First-principles data

CuInP2S6-type monolayer of CuBiP2S6 at the transition state of uniform polarization reversal, the polar form is taken with its dipole pointing up, doped by two symmetric gates, carriers at 300 K, atoms held fixed; r2SCAN+rVV10 (remark: not checked against measurements); electronic free energy relative to its polar form with 10×10¹³ holes per cm² 148.72 meV per 10-atom cell; electronic free energy relative to its polar form with 3×10¹³ holes per cm² 165.54 meV per 10-atom cell; electronic free energy relative to its polar form with 1×10¹³ holes per cm² 178.52 meV per 10-atom cell; electronic free energy relative to its polar form with no carriers 186.66 meV per 10-atom cell; electronic free energy relative to its polar form with 1×10¹³ electrons per cm² 181.16 meV per 10-atom cell; electronic free energy relative to its polar form with 3×10¹³ electrons per cm² 170.43 meV per 10-atom cell